Simulation summary

SrRhH₃ (Pm3̄m); isotropic Eliashberg theory in r²SCAN; superconducting Tc within the isotropic approximation to Eliashberg theory 0.0 K
YZrCu₄Si₄ (P4/mmm); isotropic Eliashberg theory in PBEsol; superconducting Tc within the isotropic approximation to Eliashberg theory 0.0 K
La₂In₂Te (P6₃/mmc); isotropic Eliashberg theory in PBEsol; superconducting Tc within the isotropic approximation to Eliashberg theory 0.0 K
Heusler LiAg₂In; isotropic Eliashberg theory in PBEsol; superconducting Tc within the isotropic approximation to Eliashberg theory 0.1 K
SrLaTl₂ (Fm3̄m); isotropic Eliashberg theory in PBEsol; superconducting Tc within the isotropic approximation to Eliashberg theory 2.4 K
ThHfSn (P4/nmm); isotropic Eliashberg theory in PBEsol; superconducting Tc within the isotropic approximation to Eliashberg theory 0.0 K
Zr₂TiTaP₂ (Immm); isotropic Eliashberg theory in PBEsol; superconducting Tc within the isotropic approximation to Eliashberg theory 0.0 K
BaPtAg₃ (I4mm); isotropic Eliashberg theory in PBEsol; superconducting Tc within the isotropic approximation to Eliashberg theory 0.0 K